hybrid DFT (HSE06) predicts that Sb$_{\mathrm{Ge}}$ (site 4 of 4) in tetragonal Sn$_5$Ge$_7$ (#115) (site fraction 1/14) has a mean density of states in a window of roughly ±0.4 eV centred on E$_F$ of 0.196 states/eV per atom.

BEEF-vdW gives rhombohedral Sc$_3$NbO (#166) a mean density of states in a window of roughly ±0.4 eV centred on E$_F$ of 1.106 states/eV per atom.

AM05 predicts that Hf$_{\mathrm{Mo}}$ (site 1 of 2) in trigonal MoN (molybdenum mononitride) (#159) (site fraction 1/24) has a mean density of states in a window of roughly ±0.4 eV centred on E$_F$ of 0.407 states/eV per atom.

r2SCAN+SOC gives neutral Zr$_{\mathrm{i}}$ in hexagonal Hf$_3$ZrIn$_3$ (#176) (28-site supercell) a mean density of states in a window of roughly ±0.4 eV centred on E$_F$ of 0.679 states/eV per atom.

PBEsol+SOC predicts that Hf3Zr3GaSb2 (P-62m) has a mean density of states in a window of roughly ±0.4 eV centred on E$_F$ of 0.437 states/eV per atom.

N12 gives Cu$_{\mathrm{Rh}}$ in tetragonal HfRhCoIn (#119) (site fraction 1/8) a mean density of states in a window of roughly ±0.4 eV centred on E$_F$ of 0.592 states/eV per atom, a total spin moment m$_s$ of the cell of 0.033 μ_B and a maximum local spin moment of 0.889 μ_B.

v2-sregTM predicts that ZrVN2 (P4/mmm) has a mean density of states in a window of roughly ±0.4 eV centred on E$_F$ of 0.526 states/eV per atom, a spin polarization near the Fermi level of 47.48 % and a maximum local spin moment of 1.644 μ_B.

DFT (r2SCAN) predicts that orthorhombic Ca$_7$Sn$_2$GeN$_2$ (#65) has a mean density of states in a window of roughly ±0.4 eV centred on E$_F$ of 0.166 states/eV per atom.

DFT-PBEsol predicts that monoclinic Ag$_2$AlTe$_3$ (#9) has a mean density of states in a window of roughly ±0.4 eV centred on E$_F$ of 0.458 states/eV per atom.

DFT-PBEsol gives tetragonal Hf$_2$CoAl$_8$ (#123) a mean density of states in a window of roughly ±0.4 eV centred on E$_F$ of 0.383 states/eV per atom.

HISS gives Cl substituting for Se (site 2 of 2) in In5Se6 (C2/m) (5.56% Cl) a mean density of states in a window of roughly ±0.4 eV centred on E$_F$ of 0.154 states/eV per atom.

DFT-PBEsol gives hexagonal MgYAu$_2$ (#194) a mean density of states in a window of roughly ±0.4 eV centred on E$_F$ of 0.530 states/eV per atom.

rev-vdW-DF2 predicts that Al$_{\mathrm{Sn}}$ in fluorite-type PtSn$_2$ (#225) (site fraction 1/16) has a mean density of states in a window of roughly ±0.4 eV centred on E$_F$ of 0.339 states/eV per atom.

hybrid DFT (HSE06) gives neutral V$_{\mathrm{C}}$ (site 1 of 2) in trigonal Nb$_3$AlC$_2$N$_2$ (#156) (32-site supercell) a mean density of states in a window of roughly ±0.4 eV centred on E$_F$ of 0.300 states/eV per atom.

DFT-PBEsol predicts that neutral B$_{\mathrm{i}}$ in tetragonal WPdNi$_2$Ge$_2$ (#99) (24-site supercell) has a mean density of states in a window of roughly ±0.4 eV centred on E$_F$ of 0.636 states/eV per atom.

DFT-PBEsol gives tetragonal Nb$_2$Ga (#139) a mean density of states in a window of roughly ±0.4 eV centred on E$_F$ of 0.857 states/eV per atom.

hybrid DFT (HSE06) predicts that neutral V$_{\mathrm{Rh}}$ in tetragonal Zr$_4$RhGa (#97) (24-site supercell) has a mean density of states in a window of roughly ±0.4 eV centred on E$_F$ of 0.753 states/eV per atom.

DFT-PBEsol predicts that a neutral La vacancy (site 2 of 2) in La3Y12Sc (P4/mmm) (32-atom cell) has a mean density of states in a window of roughly ±0.4 eV centred on E$_F$ of 1.587 states/eV per atom.

DFT (r2SCAN) gives tetragonal NpOS (#129) (remark: doubtful) a mean density of states in a window of roughly ±0.4 eV centred on E$_F$ of 0.799 states/eV per atom and a spin polarization near the Fermi level of 99.62 %.

DFT-PBEsol predicts that Cd$_{\mathrm{Al}}$ in hexagonal U$_3$Fe$_2$NiAl$_3$ (#189) (site fraction 1/9) (remark: doubtful) has a mean density of states in a window of roughly ±0.4 eV centred on E$_F$ of 1.642 states/eV per atom, a spin polarization near the Fermi level of 41.20 %, a total spin moment m$_s$ of the cell of 9.227 μ_B and a maximum local spin moment of 1.280 μ_B.

r2SCAN+rVV10 predicts that Fe substituting for Co (site 3 of 4) in Co7Pd3 (P-6m2) (4.76% Fe) has a mean density of states in a window of roughly ±0.4 eV centred on E$_F$ of 0.841 states/eV per atom, a spin polarization near the Fermi level of -68.20 %, a total spin moment m$_s$ of the cell of 42.91 μ_B and a maximum local spin moment of 3.209 μ_B.

vdW-DF3-opt2 predicts that neutral Ge$_{\mathrm{Ti}}$ (next to 4 Ge and 1 Si) in tetragonal Ti$_2$V$_2$GeSi (#99) (24-site supercell) has a mean density of states in a window of roughly ±0.4 eV centred on E$_F$ of 0.675 states/eV per atom.

hybrid DFT (HSE06) gives PtCuTe4 (P2/m) a mean density of states in a window of roughly ±0.4 eV centred on E$_F$ of 0.367 states/eV per atom.

vdW-DF3-opt2 predicts that cubic Laves phase LaPt$_2$ has a mean density of states in a window of roughly ±0.4 eV centred on E$_F$ of 0.517 states/eV per atom.